When GaInZnTe3S in P1 is calculated with r²SCAN+rVV10, the 3d-projected electron count per Zn site in the occupied bands is 10, the normalized first moment of the occupied Zn 3d projected density of states about the VBM is -6.77 eV, the 5s-projected electron count per In site in the occupied bands is 1.1, the normalized first moment of the occupied In 5s projected density of states about the VBM is -6.02 eV, the 5p-projected electron count per In site in the occupied bands is 1.7 and the 4s-projected electron count per Ga site in the occupied bands is 1.1.

We ran r²SCAN+rVV10 on C4H7N3O2S in P2/c and found that its 2p-projected electron count per C site in the occupied bands is 2.3, its normalized first moment of the occupied C 2p projected density of states about the VBM is -6.02 eV, its 1s-projected electron count per H site in the occupied bands is 0.5, its normalized first moment of the occupied H 1s projected density of states about the VBM is -7.79 eV, its 2p-projected electron count per O site in the occupied bands is 4.7 and its normalized first moment of the occupied O 2p projected density of states about the VBM is -3.60 eV.

When Ni3Ta2Si Laves phase is calculated with r²SCAN, the 5d-projected electron count per Ta site in the occupied bands is 4.1, the DOS-weighted average of E − EF over occupied Ta 5d states is -2.61 eV, the 3d-projected electron count per Ni site in the occupied bands is 8.8, the DOS-weighted average of E − EF over occupied Ni 3d states is -2.59 eV, the 3p-projected electron count per Si site in the occupied bands is 3.2 and the DOS-weighted average of E − EF over occupied Si 3p states is -4.51 eV.

When La2YC6 in C2/m is calculated with r²SCAN, the 2p-projected electron count per C site in the occupied bands is 3.0 and the DOS-weighted average of E − EF over occupied C 2p states is -4.64 eV.

When Ir6Mn2B in Fm-3m is calculated with r²SCAN, the 3d-projected electron count per Mn site in the occupied bands is 5.5, the DOS-weighted average of E − EF over occupied Mn 3d states is -2.76 eV, the 5d-projected electron count per Ir site in the occupied bands is 7.9, the DOS-weighted average of E − EF over occupied Ir 5d states is -3.38 eV, the 2p-projected electron count per B site in the occupied bands is 2.6 and the DOS-weighted average of E − EF over occupied B 2p states is -5.88 eV.

When CdThAs2O8 in I-4m2 is calculated with r²SCAN, the 4s-projected electron count per As site in the occupied bands is 0.5, the normalized first moment of the occupied As 4s projected density of states about the VBM is -7.90 eV, the 4p-projected electron count per As site in the occupied bands is 1.1, the normalized first moment of the occupied As 4p projected density of states about the VBM is -4.17 eV, the 2p-projected electron count per O site in the occupied bands is 4.9 and the normalized first moment of the occupied O 2p projected density of states about the VBM is -1.88 eV.

We ran r²SCAN on Pd4Pt2Bi in C2/m and found that its 6p-projected electron count per Bi site in the occupied bands is 3.0 and its DOS-weighted average of E − EF over occupied Bi 6p states is -4.61 eV.

We ran r²SCAN on Sn2Au2Ag in Immm and found that its 4d-projected electron count per Ag site in the occupied bands is 9.8, its DOS-weighted average of E − EF over occupied Ag 4d states is -4.91 eV, its 5d-projected electron count per Au site in the occupied bands is 9.6, its DOS-weighted average of E − EF over occupied Au 5d states is -4.89 eV, its 5s-projected electron count per Sn site in the occupied bands is 1.7 and its DOS-weighted average of E − EF over occupied Sn 5s states is -7.08 eV.